First-principles data

| compound | space group | method | remark | net spin moment [Bohr magnetons per atom] |
|---|---|---|---|---|
| CdCoO₂ | #115 | DFT (PBE) | not the ground state | 0.76 |
| CdCu₂O₃ | #156 | RPBE | - | 0.26 |